Sn2GeSiO8 (space group Pmmm, no. 47) / DFT (PBE) / hole eff. mass (directional harmonic avg.): 1.644 m₀
In2GaAlSe6, sheet / revPBE+D3(BJ) / hole eff. mass (directional harmonic avg.): 0.482 m₀
NaLiY2Te4 (space group Cm) / mBJ / hole eff. mass (directional harmonic avg.): 0.385 m₀
Ba4HfZrTi2O12 (space group I4/mmm, no. 139), biaxial ε∥ = -0.5%, (001) plane / DFT (PBEsol) / hole eff. mass (directional harmonic avg.): 1.160 m₀ / total energy per atom referenced to zero strain: 0.893 meV/atom / mean in-plane stress (negative in compression): -1.884 GPa
ZnSiN2 (space group R3m, no. 160) / PBEsol+D3(BJ) / hole eff. mass (directional harmonic avg.): 0.610 m₀
ScAlO3 (space group C2/c) / DFT (PBE) / hole eff. mass (directional harmonic avg.): 0.937 m₀ / relative energy E_rel (reference: R-3c structure): -0.05 meV/atom
AlBNAs (space group P-6m2, no. 187), (0001) in-plane biaxial strain of +1%, no out-of-plane cell relaxation / LDA (VWN) (remark: doubtful) / hole eff. mass (directional harmonic avg.): 1.002 m₀
GaAlAs2 (space group Cm, no. 8), biaxial ε∥ = +0.8%, (100) plane / DFT (PBEsol) / hole eff. mass (directional harmonic avg.): 0.175 m₀ / total energy per atom referenced to zero strain: 1.439 meV/atom / mean in-plane stress (negative in compression): 1.262 GPa
BaCaHf2O6 (space group I-42m, no. 121) / r²SCAN+rVV10 (remark: doubtful) / hole eff. mass (directional harmonic avg.): 1.347 m₀
alpha-PbO (space group P4/nmm), +2.25% biaxial strain in the (001) plane / vdW-DF-cx (remark: doubtful) / hole eff. mass (directional harmonic avg.): 2.670 m₀
SnGe3Te4 (space group Cm, no. 8), biaxial ε∥ = -1.5%, (001) plane / MS2 (remark: doubtful: the gap is so narrow that the bands may be inverted) / hole eff. mass (directional harmonic avg.): 0.185 m₀
MgLa2O4 (space group I4/mmm) / DFT (PBEsol) / hole eff. mass (directional harmonic avg.): 1.748 m₀
W4Se7Te (space group Cm, no. 8), (100) in-plane biaxial strain of +2.4%, no out-of-plane cell relaxation / GFN1-xTB (tight binding) / hole eff. mass (directional harmonic avg.): 0.847 m₀ / total energy per atom referenced to zero strain: 12.58 meV/atom / mean in-plane stress (negative in compression): 4.246 GPa
CsKAgGaCl6 (space group P4_2/mmc, no. 131) / DFT (PBE) (remark: doubtful: the gap is so narrow that the bands may be inverted) / hole eff. mass (directional harmonic avg.): 0.663 m₀
Cr4S3Se3 (space group R3, no. 146), under uniaxial strain of +1.6% in the [0001] direction, other dimensions fixed / r2SCAN meta-GGA / hole eff. mass (directional harmonic avg.): 0.320 m₀ / maximum spin magnetic moment on a single atom: 2.992 μ_B / total energy per atom referenced to zero strain: 1.505 meV/atom / stress along the uniaxial loading direction (positive for tension): 1.656 GPa
elpasolite Cs2LiYCl6 (space group Fm-3m, no. 225), +2% strain applied along the [110] axis / DFT-LDA (remark: doubtful) / hole eff. mass (directional harmonic avg.): 1.544 m₀